DFT results

1. orthorhombic Nb2 Rh3 (No. 71): r2SCAN meta-GGA electronic DOS in a window of about ±0.2 eV centered on the Fermi energy 0.852 states/eV per atom
2. triclinic Cd2 Ga2 Sn3 (No. 2): DFT (PBEsol) (remark: without LO-TO splitting) highest Γ-point phonon frequency 140 1/cm
3. cubic Ba2 Li1 O6 Ru1 (No. 225): DFT (PBEsol) electronic DOS in a window of about ±0.2 eV centered on the Fermi energy 0.537 states/eV per atom, arithmetic mean of the Voigt and Reuss shear moduli 49.81 GPa, E<sub>Hill</sub> 127.6 GPa, VRH Poisson's ratio 0.281, longitudinal wave velocity of the polycrystalline aggregate 5.111 km/s, aggregate shear-wave velocity V<sub>S</sub> 2.822 km/s
4. HgCd7S6Se2 (P3m1): PET-OMat-S (machine-learned potential) (remark: without LO-TO splitting) highest Γ-point phonon frequency 279 1/cm